With rev-vdW-DF2, we obtain for NbH3Cp adsorbed on Si-terminated NbSi2(10-12) (remark: this method missed its lab check; the surface itself rearranges) an E_form (ref. Nb(s), CH4(g), H2(g)) of 2.78 eV.
With scalar-relativistic LDA, we obtain for the Li + Ag system (two neutral atoms in free space) (lowest electronic state found, relative to the separate atoms) (remark: not checked against measurements) an E_int at R = 0.35 Å of 830.4 eV, an E_int at R = 0.4 Å of 582.0 eV, an E_int at R = 0.45 Å of 418.2 eV, an E_int at R = 0.5 Å of 308.0 eV, an E_int at R = 0.6 Å of 177.8 eV and an E_int at R = 0.7 Å of 108.1 eV.